Computed values

Zr₂S₃ (zirconium sulfide) (space group R3̄), Hf_Zr (site 2 of 3), 1 in 16 by AM05 (remark: doubtful: it includes the strain energy of another functional's geometry) -> substitution energy 0.2 eV
Be₂CuGaTe₄ (beryllium copper gallium telluride) (space group I4̄2m), I_Te, 1 in 16 by HSE06 hybrid DFT (remark: doubtful: it includes the strain energy of another functional's geometry) -> substitution energy 1.6 eV